Calculated properties

* the bcc W(110) / CsCl-type RhAl(110) junction, listed from the bottom up, matched at 11:6 surface cells, strained by up to 0.9%, each crystal's close-packed rows turned from the last one's by 9°: r2SCAN (remark: this method missed its lab check; an idealized interface) work of adhesion between the lower W and the upper RhAl 3.86 J m-2
* Si-terminated fluorite CoSi2(111) / Si-terminated fluorite NiSi2(111) junction, layers bottom-up, max. strain 0.7%, close-packed directions parallel: RPBE (remark: the same calculation in r2SCAN missed its lab check; an idealized interface) W_adh for CoSi2 (bottom)/NiSi2 (top) 2.32 J m-2
* the Al-terminated θ-CuAl2(110) / Si-terminated fluorite CoSi2(111) junction, listed from the bottom up, matched at 4:7 surface cells, strained by up to 1.8%, each crystal's close-packed rows turned from the last one's by 9°: RPBE (remark: the same calculation in r2SCAN missed its lab check; an idealized interface; a lower structure may exist) W_adh for CuAl2 (bottom)/CoSi2 (top) 1.50 J m-2
* rock-salt TaC(001) / bcc W(110) junction, stacking from bottom to top, 5:7 coincidence cell, strain ≤ 0.3%, close-packed rows rotated by 9° from one crystal to the next: r2SCAN (remark: this method missed its lab check; an idealized interface) work of adhesion (W_adh) between the lower TaC slab and the upper tungsten slab 3.44 J m-2
* the bcc W(110) / 4 atomic planes of hcp Ti(0001) / fcc Cu(111) junction, listed from the bottom up, matched at 10:9:12 surface cells, strained by up to 2.2%, each crystal's close-packed rows turned from the last one's by 0° then 29°: RPBE (remark: the same calculation in r2SCAN missed its lab check; an idealized interface) work of adhesion (between the lower W and the Ti) 4.46 J/m², W_ad of the Ti/upper Cu interface 2.70 J m-2
* the bcc Mo(110) / Y-terminated C15 Al2Y(111) junction, listed from the bottom up, matched at 23:6 surface cells, strained by up to 1.5%, each crystal's close-packed rows turned from the last one's by 9°: PBEsol (remark: the same calculation in r2SCAN missed its lab check; an idealized interface) work of adhesion between the lower Mo and the upper Al2Y 2.99 J m-2
* fcc Cu(111) / 7 atomic planes of Ta-terminated rock-salt TaN(111) / 4 atomic planes of hcp Ru(0001) / fcc Cu(111) junction, listed from the bottom up, matched at 13:9:12:13 surface cells, strained by up to 1.6%, each crystal's close-packed rows turned from the last one's by 14° then 30° then 16°, the two leads aligned: PBEsol (remark: the same calculation in r2SCAN missed its lab check; an idealized interface; a lower structure may exist) Dupré work of adhesion W_A between TaN and the Cu beneath it 4.25 J m-2, work of adhesion (between the TaN and the Ru) 6.08 J/m², W_ad of the Ru/upper Cu interface 3.54 J m-2
* the coincidence interface of Al(111) with N-terminated TiN(111), matched at 13:12 surface cells, rotated by 16.1°, TiN strained by -1.7% and -1.7%: r2SCAN+rVV10 (remark: the same calculation in r2SCAN missed its lab check; an idealized interface; the clean interface may be only metastable) work of adhesion, W_ad 4.43 J m-2, W_sep, each face keeping its interfacial atoms 4.82 J m-2
* the fcc Rh(111) / 4 atomic planes of bcc Mo(110) / fcc Rh(111) junction, listed from the bottom up, matched at 6:5:6 surface cells, strained by up to 3%, each crystal's close-packed rows turned from the last one's by 19° then 19°, the two leads twinned: RPBE (remark: the same calculation in r2SCAN missed its lab check; an idealized interface; a lower structure may exist) W_ad of the Mo/upper Rh interface 4.10 J m-2
* bcc Mo(110) / MnP-type PtSi(010) junction, stacking from bottom to top, 14:3 coincidence cell, strain ≤ 2.1%, close-packed rows rotated by 6° from one crystal to the next: PBEsol (remark: the same calculation in r2SCAN missed its lab check; an idealized interface) work of adhesion between the lower Mo and the upper PtSi 3.76 J m-2
* the fcc Au(111) / fcc Rh(111) junction, listed from the bottom up, matched at 13:16 surface cells, strained by up to 1.1%, each crystal's close-packed rows turned from the last one's by 14°: RPBE (remark: the same calculation in r2SCAN missed its lab check; an idealized interface) work of adhesion between lower Au and upper Rh 1.73 J m-2
* the bcc W(110) / one sheet of 2H-MoS2 / bcc W(110) junction, listed from the bottom up, matched at 6:5:6 surface cells, strained by up to 1.2%, each crystal's close-packed rows turned from the last one's by 19° then 19°, taking the sheet's zigzag rows: rev-vdW-DF2 (remark: the same calculation in r2SCAN missed its lab check; an idealized interface) work of adhesion (between the 2H-MoS2 and the upper W) 1.73 J/m²
* the bcc Nb(110) / fcc Rh(111) junction, listed from the bottom up, matched at 9:11 surface cells, strained by up to 0.3%, each crystal's close-packed rows turned from the last one's by 5°: RPBE (remark: the same calculation in r2SCAN missed its lab check; an idealized interface) work of adhesion between lower Nb and upper Rh 4.36 J m-2
* CsCl-type NiAl(110) / 4 atomic planes of Mo2N (fcc metal with ordered N in half of its octahedral holes)(001) / CsCl-type NiAl(110) junction, written from the bottom layer up, lattice-matched with 3:2:3 surface cells, strains up to 3.2%, close-packed rows misoriented by 11° at the lower interface and 11° at the upper: PBEsol (remark: the same calculation in r2SCAN missed its lab check; an idealized interface) work of adhesion at the upper Mo2N/NiAl interface 2.58 J m-2
* fcc rhodium (111) junction with a 4-atomic-plane rock-salt HfN(001) liner, stacking sequence from the bottom, 5:3:5 surface-cell match, coherency strain at most 1.9%, relative azimuthal rotation of close-packed rows between neighbours 14° then 14°, twin relationship between the leads: PBEsol (remark: the same calculation in r2SCAN missed its lab check; an idealized interface) adhesion energy between the HfN and the upper Rh 2.88 J m-2
* 11 atomic layers of Ta-terminated rocksalt TaN(111) between CsCl-type NiAl(110) leads, written from the bottom layer up, lattice-matched with 8:11:8 surface cells, strains up to 2.4%, close-packed rows misoriented by 8° at the lower interface and 8° at the upper: RPBE (remark: the same calculation in r2SCAN missed its lab check; an idealized interface; a layer is distorted or partly rebuilt; a lower structure may exist) work of adhesion at the upper TaN/NiAl interface 3.45 J m-2